Sc-Cu compound ScCu₂ [I4/mmm], (1 0 1) slab, terminated by Sc over Cu and, on the other side, terminated by Cu over Cu by r²SCAN => γ_avg 1.96 J/m², mean tensile surface stress averaged over in-plane directions 1.7 N/m
manganese aluminum silicide Mn₃Al₂Si₃ [P1̄], (0 0 1) slab, terminated by Mn over Al and Al and, on the other side, terminated by Si over Mn by r²SCAN => γ_avg 1.81 J/m², mean tensile surface stress averaged over in-plane directions 0.6 N/m
Y₈SiSe₄S₃ (0001) [R3̄m], terminated by 4 Se over 4 Y and, on the other side, terminated by 4 Y over SiS₃ by r²SCAN => γ_avg 1.30 J/m², mean tensile surface stress averaged over in-plane directions 0.0 N/m
sigma-Ta₂Al (1 1 0), terminated by TaAl (out of TaAl₂) over Ta₂Al₂ and, on the other side, terminated by Al (out of TaAl₂) over Ta₆Al₂ by r²SCAN => γ_avg 2.51 J/m², mean tensile surface stress averaged over in-plane directions 1.9 N/m
pseudocubic Si₃P₄ (1 1 0) [P4̄3m], terminated by P over 2 Si and, on the other side, terminated by SiP₂ over P by r²SCAN => γ_avg 1.07 J/m², mean tensile surface stress averaged over in-plane directions 0.3 N/m
NpCu4Al8 [I4/mmm], (100) surface, ending in NpAl4 over Al and, on the other side, ending in Al over Al and 4 Cu by r²SCAN => γ_avg 1.22 J/m², mean tensile surface stress averaged over in-plane directions 2.1 N/m
ordered CuGaTe₀.₅Se₁.₅ (1 1 1̄) [C2], terminated by CuGaTeSe over Cu and, on the other side, terminated by GaSe₂ over Cu by r²SCAN => γ_avg 0.39 J/m², mean tensile surface stress averaged over in-plane directions 0.5 N/m
Mn5Ga2B2 [Cmce], (110) surface, ending in Mn over Mn and B and, on the other side, ending in Mn over B by r²SCAN => γ_avg 1.93 J/m², mean tensile surface stress averaged over in-plane directions 2.0 N/m